Crystal; Space group; System; Method; Remark; Result
intermetallic TaCoRh6; P4/mmm; -; PBEsol; -; "near-Fermi-level density of states (DOS, window half-width ≈ 0.2 eV) 1.029 states/eV per atom; spin polarisation of the electronic states near the Fermi level -21.51 %; highest spin moment of any atom 1.876 μ_B"
TaW2Al; Fm-3m; on the lattice of TaW2Cu; BEEF-vdW; -; "near-Fermi-level density of states (DOS, window half-width ≈ 0.2 eV) 0.941 states/eV per atom; ⟨vF⟩ 4.229 10⁵ m/s"
intermetallic CoIr3; Pm-3m; -; SCAN+rVV10; -; "near-Fermi-level density of states (DOS, window half-width ≈ 0.2 eV) 1.221 states/eV per atom; ⟨vF⟩ 4.461 10⁵ m/s"
Mg4InSe5 (magnesium indium selenide); I4/mmm; -; BLYP; -; near-Fermi-level density of states (DOS, window half-width ≈ 0.2 eV) 0.060 states/eV per atom
MoHf3C2N2; R-3m; -; PBEsol; doubtful: the k-mesh, or the interpolation on it, may be too coarse; near-Fermi-level density of states (DOS, window half-width ≈ 0.2 eV) 0.283 states/eV per atom
intermetallic Sr3Al2In4; C2/m; -; BEEF-vdW; -; near-Fermi-level density of states (DOS, window half-width ≈ 0.2 eV) 0.394 states/eV per atom
Y2Cu2Te (yttrium copper telluride); P-6m2; -; r²SCAN; -; near-Fermi-level density of states (DOS, window half-width ≈ 0.2 eV) 0.591 states/eV per atom
Ga3PBi2; P4/mmm; -; HSE06; -; "near-Fermi-level density of states (DOS, window half-width ≈ 0.2 eV) 0.401 states/eV per atom; second-order elastic constant C11 111.7 GPa; second-order elastic constant C12 31.90 GPa; second-order elastic constant C13 37.69 GPa; second-order elastic constant C33 63.48 GPa; second-order elastic constant C44 -0.19 GPa"
Nb2HfSi2C5; P3m1; -; LDA; -; near-Fermi-level density of states (DOS, window half-width ≈ 0.2 eV) 0.377 states/eV per atom
VAg2BaTeS2Se; P1; using the BaAg2HfTeS2Se cell parameters; EV93; -; "near-Fermi-level density of states (DOS, window half-width ≈ 0.2 eV) 0.426 states/eV per atom; spin polarisation of the electronic states near the Fermi level 100 %; highest spin moment of any atom 1.123 μ_B"
IrRhSi2 (iridium rhodium silicide); P2_1/m; +1% biaxial (010) strain at constant perpendicular cell length; OFR2; doubtful: the average over energy may be far from the value at the Fermi level itself, and can even change the other way; near-Fermi-level density of states (DOS, window half-width ≈ 0.2 eV) 0.350 states/eV per atom
intermetallic Ti2AuAg; Pmma; -; PBEsol; -; near-Fermi-level density of states (DOS, window half-width ≈ 0.2 eV) 0.559 states/eV per atom